Computed values

Calculations on the aqueous cleavage of the Si-O bond of SiH(CH3)2-OSiH3 (a cluster model of a silylated oxide or low-k film) by F⁻ (3 further explicit waters, etchant at 1 mol/L, associative path) with DLPNO-CCSD(T)/CBS//B3LYP-D4 plus ωB97M-V/SMD solvation (remark: this method missed its lab check) yield a Gibbs energy change ΔG for forming the prereaction complex from the separated reactants at 25 °C of 42.0 kJ/mol, a Gibbs energy of activation Δ‡G for TS1 measured from the isolated reactants (formation of the Si-F bond, 25 °C) of 61.5 kJ/mol, a G_rel of the intermediate (adduct, 25 °C, separated reactants as reference) of 59.4 kJ/mol, a free energy of the second transition state (Si–O bond breaking) relative to the isolated reactants at 25 °C of 73.9 kJ/mol and a product-complex free energy at 25 °C, referenced to the free reactants of 58.5 kJ/mol.
Calculations on hydrolysis of the Si–O bond in the SiO2 cluster model SiF3-OSi(OH)3 by H2O in aqueous solution (1 further explicit water, in pure water, associative path) with ωB97M-V/C-PCM//B3LYP-D4 (remark: this method missed its lab check) yield a Gibbs energy change ΔG for forming the prereaction complex from the separated reactants at 25 °C of 10.3 kJ/mol, a Gibbs energy of activation Δ‡G for TS1 measured from the isolated reactants (formation of the Si-O bond, 25 °C) of 20.6 kJ/mol, a ΔG for forming the first intermediate, an adduct, from the separate reactants at 25 °C of 15.8 kJ/mol, a TS2 free energy referenced to the free reactants (H-transfer step, T = 25 °C) of 33.6 kJ/mol, a G(INT2, adduct) − G(separated reactants) at 25 °C of 36.0 kJ/mol and a Gibbs free energy of the third intermediate (adduct) relative to the separated reactants at 25 °C of 30.8 kJ/mol.
Calculations on aqueous Sn-O scission with the HF/H3O⁺ pair as the etchant (Sn(OH)F2-OSn(OH)3 cluster for SnO2) (reactants plus 3 explicit H2O, preformed etchant complex conc. 1 M, incoming group attaches to the metal first) with ωB97M-V/SMD//B3LYP-D4 (remark: this method missed its lab check; includes the metal's uptake of water; the metal may hold too few waters; forms with a further bridge, which can be much lower, were left out) yield a Gibbs energy change ΔG for forming the prereaction complex from the separated reactants at 25 °C of -157.9 kJ/mol, an intermediate free energy referenced to the free reactants (bond not yet broken, entering group other than water bonded to the metal, 25 °C) of -187.8 kJ/mol, a free energy of the second transition state (Sn–O bond breaking) relative to the isolated reactants at 25 °C of -121.3 kJ/mol and a product-complex free energy at 25 °C, referenced to the free reactants of -174.3 kJ/mol.
With LC-ωPBE-D3(BJ)/SMD//B3LYP-D4, we obtain for the aqueous cleavage of the Sn-O bond of Sn(OH)3-OSn(OH)2CH3 (a cluster model of a tin-oxo resist) by H3PO4 (3 further explicit waters, etchant at 1 mol/L, a path on which the metal first binds the new group) (remark: this method missed its lab check; includes the metal's uptake of water; the metal may hold too few waters; forms with a further bridge, which can be much lower, were left out) a Gibbs energy change ΔG for forming the prereaction complex from the separated reactants at 25 °C of -60.7 kJ/mol, a Gibbs energy of activation Δ‡G for TS1 measured from the isolated reactants (formation of the Sn-O bond, 25 °C) of -31.8 kJ/mol and a product-complex free energy at 25 °C, referenced to the free reactants of -80.1 kJ/mol.
With r2SCAN-D4/SMD//B3LYP-D4, we obtain for borosilicate glass B-O scission by HF (aqueous, cluster model B(OH)2-OSi(OH)3) (4 additional explicit H₂O, etchant at 1 mol L⁻¹, associative reaction path) (remark: this method missed its lab check) a Gibbs energy change ΔG for forming the prereaction complex from the separated reactants at 25 °C of 7.9 kJ/mol, a Gibbs energy of activation Δ‡G for TS1 measured from the isolated reactants (formation of the B-F bond, 25 °C) of 38.7 kJ/mol, a ΔG for forming the first intermediate, an adduct, from the separate reactants at 25 °C of 10.0 kJ/mol, a TS2 free energy referenced to the free reactants (H-transfer step, T = 25 °C) of 22.4 kJ/mol, a G(INT2, adduct) − G(separated reactants) at 25 °C of 25.0 kJ/mol and a ΔG(TS3, B–O cleavage) vs. separated reactants at 25 °C of 33.3 kJ/mol.
Calculations on NH3-mediated Ge–Si bond hydrolysis in Ge(OH)3–SiH3 (SiGe cluster model) in water (3 additional explicit H₂O, etchant at 1 mol L⁻¹, associative reaction path) with ωB97M-V/C-PCM//B3LYP-D4 (remark: this method missed its lab check) yield a Gibbs energy change ΔG for forming the prereaction complex from the separated reactants at 25 °C of 14.6 kJ/mol, a ΔG at 25 °C from the separated reactants to the first transition state (Ge–O bond formation with hydrogen transfer) of 40.0 kJ/mol, a ΔG for forming the first intermediate, an adduct, from the separate reactants at 25 °C of 39.8 kJ/mol, a free energy of the second transition state (Ge–Si bond breaking) relative to the isolated reactants at 25 °C of 117.4 kJ/mol, a G(INT2) − G(separated reactants) at 25 °C (bond broken, new group on the center) of 112.2 kJ/mol and a G_rel of the 3rd TS (H transfer, T = 25 °C, zero at separated reactants) of 118.0 kJ/mol.
Calculations on Si-Si oxidation in the Si(SiH3)(OH)2-SiH3 silicon cluster model by H2O2(aq) (etchant 1 mol dm⁻³, 1 additional explicit solvent water, stepwise oxidation) with DLPNO-CCSD(T)/CBS//B3LYP-D4 plus ωB97M-V/SMD solvation (remark: this method missed its lab check) yield a Gibbs energy change ΔG for forming the prereaction complex from the separated reactants at 25 °C of 22.2 kJ/mol, a G(TS1) − ΣG(isolated reactants) at 25 °C (Si–O bond formation and 2 H transfers) of 115.2 kJ/mol, a G_rel of the intermediate (adduct, 25 °C, separated reactants as reference) of 75.3 kJ/mol, a Gibbs energy at 25 °C of the second activated complex (formation of Si–O, scission of Si–Si and O–O, transfer of hydrogen) taking the separated reactants as zero of 80.8 kJ/mol and a product-complex free energy at 25 °C, referenced to the free reactants of -542.0 kJ/mol.
Calculations on Si–O bond cleavage in Si(OH)3-OGa(OH)2(H2O) (gallium silicate cluster model) by HF with H3O⁺ in aqueous solution (microsolvated by 3 additional H2O, c(preassociated etchant) = 1 mol/L, associative path) with LC-ωPBE-D3(BJ)/SMD//B3LYP-D4 (remark: this method missed its lab check; includes the metal's uptake of water; the metal may hold too few waters; forms with a further bridge, which can be much lower, were left out) yield a Gibbs energy change ΔG for forming the prereaction complex from the separated reactants at 25 °C of -42.5 kJ/mol, a Gibbs energy of activation Δ‡G for TS1 measured from the isolated reactants (formation of the Si-F bond, 25 °C) of 4.4 kJ/mol, a ΔG for forming the first intermediate, an adduct, from the separate reactants at 25 °C of -6.6 kJ/mol, a ΔG(separated reactants → TS2) at 25 °C with 2 H transfers in TS2 of 8.0 kJ/mol, a G(INT2, adduct) − G(separated reactants) at 25 °C of -7.3 kJ/mol and a G_rel of the 3rd TS (H transfer, T = 25 °C, zero at separated reactants) of 9.6 kJ/mol.
Calculations on hydrolysis of the Sc–O bond in the Sc2O3 cluster model Sc(OH)F(H2O)-OSc(OH)2(H2O) by H2O in aqueous solution (pure-water hydrolysis, 3 explicit water molecules added) with r2SCAN-D4/SMD//B3LYP-D4 (remark: this method missed its lab check; includes the metal's uptake of water; the metal may hold too few waters; forms with a further bridge, which can be much lower, were left out) yield a Gibbs energy change ΔG for forming the prereaction complex from the separated reactants at 25 °C of -79.1 kJ/mol, a relative Gibbs free energy of the Sc–O cleavage TS at 25 °C (separated reactants = 0) of -45.1 kJ/mol and a product-complex free energy at 25 °C, referenced to the free reactants of -55.9 kJ/mol.